Computed values

According to DFT (PBEsol), the band of the O-H stretch of hydrogen-bonded OH bonded to Si (the higher in wavenumber of 2 such; one mode per cell) at the reacting site after the step O-H* + O-Ru(C5H5)* → (O)2Ru* + CpH (earlier: RuCp2 binds at O-H and loses Cp as CpH) on SiO2 (amorphous, surface OH: 4.1 nm⁻²) (1.5 nm² cell) (remark: not checked against measurements; one small patch, and a learned potential made the glass; the product may have lower forms) has an IR intensity per cell from the dynamic dipole normal to the surface of 1.4 km/mol.